Calculated properties

Task: estimate the r2SCAN+rVV10 result for the reaction Si-C + HF → Si-F + H-C of one molecule with one Si-C bond in Si<sub>36</sub>N<sub>22</sub>C<sub>28</sub>H<sub>54</sub> model of a-SiCN:H at 39 at% H (at one 1.91 Å bond picked as typical, with the attacked Si bonded to 1 N and 3 C, and the leaving C to 4 Si at angles of 99°, 102° and 108° to the bond, in the product) (remark: the glass is a bond-switching model).
Answer: Bader charge on Si at the site of attack 2.97 e, net atomic charge of the leaving C from Bader analysis -2.12 e, AIM charge on the fluorine atom from the reactant molecule -0.87 e and QTAIM charge of the transferred H atom 0.05 e

Q: What does r2SCAN+rVV10 give for the reaction Si-O + H2 → Si-H + H-O of one molecule with one Si-O bond in amorphous carbon-doped silicon oxide (SiCOH) with a methyl/Si molar ratio of two thirds (represented by Si<sub>27</sub>C<sub>18</sub>O<sub>45</sub>H<sub>54</sub>) (one 1.63 Å bond screened for a low transition-state energy, first shell of attacked Si: 3 O and 1 C, of leaving O: 2 Si at 134° from the bond, molecule at the site but not yet reacted) (remark: the glass is a bond-switching model)?
A: The Bader charge on Si at the site of attack is 3.14 e, the net atomic charge of the leaving O from Bader analysis is -1.64 e, the Bader charge on the attacking H atom of the molecule is -0.01 e and the QTAIM charge of the transferred H atom is 0.01 e.